At the GGA-PBEsol level, TiSiO4 (I41/a) (+4.5% uniaxial strain along [110], other dimensions held) shows a ΔE vs. the undeformed cell of 21.71 meV atom⁻¹ and a uniaxial normal stress (compression negative) of 17.53 GPa. According to SevenNet-l3i5+D3(BJ) (machine-learned potential), La6IrO12 (R-3) (+1% biaxial strain in the (0001) plane) has a ΔE vs. the undeformed cell of 1.951 meV atom⁻¹ and a direction-averaged in-plane stress σ_ip (positive for tension) of 1.934 GPa. At the r2SCAN+D3(BJ) level, C18H12Br4 (P-1) (+2.4% biaxial strain in the (001) plane, other dimensions held) shows a ΔE vs. the undeformed cell of 0.850 meV atom⁻¹ and a direction-averaged in-plane stress σ_ip (positive for tension) of 0.413 GPa. At the MS0 level, Mg2SnSe4 (Fd-3m) (-0.8% biaxial strain in the (001) plane) shows a ΔE vs. the undeformed cell of 0.814 meV atom⁻¹ and a direction-averaged in-plane stress σ_ip (positive for tension) of -0.586 GPa. According to PET-OMat-S (machine-learned potential), Sr2FeIr4Ge3 (P-4m2) (+1.5% uniaxial strain along [110], other dimensions held) has a ΔE vs. the undeformed cell of 2.433 meV atom⁻¹ and a uniaxial normal stress (compression negative) of 2.664 GPa. At the GGA-PBEsol level, ilmenite-type CaSnO3 (-4.5% biaxial strain in the (0001) plane, other dimensions held) shows a ΔE vs. the undeformed cell of 69.86 meV atom⁻¹ and a direction-averaged in-plane stress σ_ip (positive for tension) of -19.97 GPa. According to PET-MAD-S 1.6 (machine-learned potential), Cr (Im-3m) (+2.25% shear strain between [001] and [110]) has a ΔE vs. the undeformed cell of 1.823 meV atom⁻¹ and a shear stress τ of 2.218 GPa. At the SevenNet-l3i5 (machine-learned potential) level, FePt6Ni (P4/mmm) (-1% biaxial strain in the (001) plane) shows a ΔE vs. the undeformed cell of 2.530 meV atom⁻¹ and a direction-averaged in-plane stress σ_ip (positive for tension) of -2.867 GPa.